tetragonal P42/nmc Hf0.5Zr0.5O2 with La and W substituting 6.25% and 3.12% of the cations, respectively, stress-free, one quasi-random Zr15Hf14La2WO64 cell
functional: r2SCAN+rVV10
mean Born effective charge of La: 4.28 e
mean Born effective charge of Hf: 5.31 e
mean Born effective charge of Zr: 5.40 e
mean Born effective charge of W: 6.31 e
mean Born effective charge of O: -2.66 e

tetragonal (P42/nmc) ZrO2 with La on 3.12% of the cation sites, Sc on 3.12% of the cation sites and compensating vacancies on 1.56% of the O sites, stress-free, one quasi-random Zr30LaScO63 cell
functional: r2SCAN+rVV10
mean Born effective charge of La: 4.24 e
mean Born effective charge of Zr: 5.42 e
mean Born effective charge of Sc: 3.96 e
mean Born effective charge of O: -2.71 e